Calculations on a neutral Ge vacancy (V$_{\mathrm{Ge}}$) (site 10 of 15) in ordered Ge$_{0.9375}$Si$_{0.0625}$ (space group P3m1) (48-atom host supercell) with rev-vdW-DF2 (remark: doubtful) yield a total spin moment m$_{s}$ of the cell of 0.434 μ_B and a maximum local spin moment of 0.043 μ_B.

Calculations on a neutral In vacancy (V$_{\mathrm{In}}$) in CuPt-ordered In$_{0.5}$Ga$_{0.5}$As (space group R3m) (28-atom host supercell) with GGA-PBEsol (remark: doubtful) yield a total spin moment m$_{s}$ of the cell of 0.171 μ_B and a maximum local spin moment of 0.030 μ_B.